defect stannite zinc gallium sulfide was studied in r2SCAN+D3(BJ), where its ΔE relative to I-4 equals 7.35 meV atom⁻¹.